{"formula": "InBr", "sg": "Cmcm, orthorhombic", "case": "Cd incorporated on the In sublattice, 1 out of 12", "xc": "GGA-PBEsol", "remark": "doubtful", "total magnetic moment per cell [μB]": 0.000, "maximum atom-resolved spin moment [μB]": 0.000}
{"formula": "Cd8S7Se", "sg": "Cmmm", "case": "As substituting for S (site 2 of 3), 1 in 14", "xc": "GGA-PBEsol", "remark": "doubtful: the moment doesn't fit the electron count, so bands are partly filled on this k-mesh", "total magnetic moment per cell [μB]": 0.638, "maximum atom-resolved spin moment [μB]": 0.123}
{"formula": "vacancy-ordered double perovskite SnRb2Cl6", "case": "Ga incorporated on the Sn sublattice, 1 out of 4", "xc": "PBE+D3(BJ)", "remark": "doubtful", "total magnetic moment per cell [μB]": 0.268, "maximum atom-resolved spin moment [μB]": 0.027}
{"formula": "alpha-cristobalite SiO2", "case": "Ga incorporated on the Si sublattice, 1 out of 8", "xc": "GGA-PBEsol", "total magnetic moment per cell [μB]": 1, "maximum atom-resolved spin moment [μB]": 0.171}